With r2SCAN+rVV10//rev-vdW-DF2, we obtain for CH3/RuSi(110), CsCl-type, Ru/Si-terminated surface (simulation cell of 0.97 nm² in the surface plane) (remark: not checked against measurements) a mean adsorption energy (per adsorbate, negative for favorable adsorption) at a surface density of 1.0 nm⁻² of -1.68 eV, a mean adsorption energy (per adsorbate, negative for favorable adsorption) at a surface density of 4.1 nm⁻² of -1.73 eV, a mean adsorption energy (per adsorbate, negative for favorable adsorption) at a surface density of 6.2 nm⁻² of -1.66 eV, a mean adsorption energy (per adsorbate, negative for favorable adsorption) at a surface density of 7.2 nm⁻² of -1.65 eV, a mean adsorption energy (per adsorbate, negative for favorable adsorption) at a surface density of 8.2 nm⁻² of -1.66 eV and a mean adsorption energy (per adsorbate, negative for favorable adsorption) at a surface density of 9.3 nm⁻² of -1.58 eV.

With rev-vdW-DF2, we obtain for CH3 adlayer on the N/Ti-terminated TiN(100) surface (simulation cell of 1.07 nm² in the surface plane) (remark: not checked against measurements; the surface itself rearranges; a forced packing, past saturation) a mean adsorption energy (per adsorbate, negative for favorable adsorption) at a surface density of 11.2 nm⁻² of -1.15 eV and a mean adsorption energy (per adsorbate, negative for favorable adsorption) at a surface density of 12.1 nm⁻² of -0.64 eV.